compound  symmetry  system  method  remark  surface energy σ [J m-2]  measured
α-alumina (0001)  -  4.4 Å thin film  PET-OMat-S+D3(BJ) (machine-learned potential)  -  2.14  Al2O3 (R-3c): mean surface energy 1 J/m² (from equilibrium with liquid nickel, sessile drop)
Ge3Si2C3 (11-20)  P3m1, no. 156  8.2 Å thin film  DFT (PBE)  -  0.71  -
NiZnInSb (11-20)  P3m1, no. 156  8.5 Å thin film  DFT (PBE)  -  0.75  -
Tl2ClBr  R-3m  (11-20) surface, 6.8 Å film  DFT (PBEsol)  -  0.22  -
InSn (010)  C2/m, no. 12  4.9 Å thin film  optB88-vdW  doubtful: it includes the strain energy of another functional's geometry  0.39  -
In3P2As  P3m1  (11-20) surface, 8.5 Å film  PET-MAD-S 1.6 (machine-learned potential)  -  0.65  -
ordered Ga0.25Al0.75As (010)  Cm, no. 8  9.9 Å thin film  DFT (PBE)  doubtful: it includes the strain energy of another functional's geometry  0.60  -
corundum-type In2O3  R-3c  (0001) surface, 9.7 Å film  LDA (VWN)  doubtful: it includes the strain energy of another functional's geometry  1.33  -
bcc iron (110)  -  5.9 Å thin film  DFT (PBEsol)  -  2.93  Fe (δ, Im-3m): mean surface energy 2.08 J/m² (polycrystal)
LaSH (100)  P4/nmm, no. 129  8.1 Å thin film  r2SCAN+SOC  doubtful: it includes the strain energy of another functional's geometry  0.99  -
α-LiSiNO (100)  -  10.5 Å thin film  DFT (PBEsol)  doubtful: it includes the strain energy of another functional's geometry  1.65  -
Au2CuSn3 (10-10)  P-3m1, no. 164  7.4 Å thin film  DFT (PBEsol)  -  0.81  -
zinc-blende AlP  F-43m  (110) surface, 15.5 Å film  PET-MAD-S 1.6 (machine-learned potential)  -  0.98  -
Ru (ruthenium)  Fm-3m, no. 225  (111) face, 4.4 Å thin film  DFT (LDA)  doubtful: it includes the strain energy of another functional's geometry  2.73  -
Cd2P3I (001)  C2/c, no. 15  7.4 Å thin film  DFT (PBEsol)  -  0.69  -
Ga2NP (11-20)  P3m1, no. 156  7.1 Å thin film  DFT (PBE)  -  0.30  -